Computed values

With ωB97X-D3(BJ), we obtain for the reactant complex of the gas-phase ligand exchange ScCp3 + AlCl3 → ScCp2Cl + AlCpCl2 (multiplicity: singlet) a Sc–C separation for the bond that undergoes scission in the reaction of 2.51 Å, a Mayer bond order of the Sc–C bond broken in the reaction of 0.96, an Al–Cl separation for the bond that undergoes scission in the reaction of 2.12 Å, a Mayer bond order of the Al–Cl bond broken in the reaction of 1.12, a separation of the scandium and chlorine atoms between which the reaction forms a bond of 5.79 Å and a Mayer bond index of the Sc-Cl bond that the reaction creates of 0.00.
With ωB97X-D3(BJ), we obtain for the gas-phase protolysis Sc(MeCp)3 + CH3OH → Sc(CH3O)(MeCp)2 + MeCpH (MeCpH: 1-methylcyclopentadiene) a d(Sc-C) for the reacting bond of reactant 1 of 2.50 Å, a Sc–C Mayer bond order in the first reactant (reacting bond) of 1.63, an atomic charge of Sc in the first reactant from Hirshfeld population analysis of 0.42 e, a r(H-O) for the reacting bond of reactant 2 of 0.96 Å and a BO_Mayer(H–O) of the reacting bond in reactant 2 of 0.98.
With ωB97X-D3(BJ), we obtain for the exchange reaction Sc(C2H5)2Br(g) + Zn(C2H5)2(g) → Sc(C2H5)3(g) + Zn(C2H5)Br(g) a d(Sc–C) of the new bond in the first product of 2.17 Å, a MBO of the newly formed Sc–C bond in product 1 of 0.93, a charge on Sc in the first product from Hirshfeld population analysis of 0.51 e, a length of the newly formed Zn–Br bond in the second product of 2.24 Å, a Mayer bond order between the newly bonded Zn and Br atoms in the second product of 1.04 and a Hirshfeld (stockholder) charge on the second product's Zn atom of 0.48 e.